Task: estimate the r2SCAN result for an additional lithium atom in the amorphous TeO2 matrix (charge +1, mean over cells) (remark: a learned potential made the glass).
Answer: Bader atomic charge of Li at the TS of the hop 0.90 e, total magnetic moment at the transition state of migration 0.0 Bohr magnetons, distance between Li and the closest neighboring atom in the activated state of migration 1.79 Å and E_strain of the glass (transition state of migration) 1.14 eV

Task: estimate the r2SCAN result for an additional lithium atom in the amorphous GeS2 matrix (charge 0, mean over cells) (remark: a learned potential made the glass; charge or spin leaves the guest in some cells; the guest binds to a flaw of the glass in some cells).
Answer: Bader charge of lithium (Li) at the beginning of the diffusion hop 0.91 e, total magnetization at the starting point of the migration path 1 Bohr magnetons, distance from Li to its nearest atom at the start of migration 2.51 Å and network deformation energy of the glass in the initial configuration of the diffusion hop 1.01 eV